{"compound": "a free-standing (100) film of 6 cation layers cut from antipolar orthorhombic (Pbca) Hf0.5Zr0.5O2", "system": "indexed on a 10.0 × 5.2 × 5.1 Å cell, Hf and Zr in alternate planes, with 3 H2O taken up on each face per 27 Å² cell", "method": "one-shot HSE06 on r2SCAN+rVV10 orbitals and geometries", "remark": "this method missed its lab check; some molecules are loosely bound and turn easily; sensitive to the arrangement of H; the k-mesh can miss a band edge", "ionization energy from the bulk VBM at the surface with the higher vacuum level [eV]": 8.63, "ionisation potential from the bulk valence band maximum at the lower-vacuum-level face [eV]": 7.25}